Computed values

a Si vacancy near the interface of SiO2 on the polar faces of 4H-SiC (model 4), 3.8 Å into the 4H-SiC from interface 2, the C face, (000-1), of 4H-SiC against SiO2, at a site bonded to 4 C / HSE06 (remark: one site in one model; this method missed its lab check) / isotropic C-13 hyperfine coupling of the atom with the most spin (charge state -1) 45.6 MHz